Cd$_{4}$ZnS$_{4}$Te (I$\bar{4}$m2); PBEsol (remark: without LO-TO splitting); highest Γ-point phonon frequency: 285 cm^-1